Calculated properties

MACE-MPA-0 (machine-learned potential) gives CdSnGe2O7 (space group C2, No. 5) a Voigt–Reuss–Hill shear modulus of 41.91 GPa and a Hill-averaged Young's modulus of 112.9 GPa.